First-principles data

Within PBE, RbSbO2 (C2/c) (remark: doubtful: it includes the strain energy of another functional's geometry) is found to have an E_form of -1.49 eV atom⁻¹.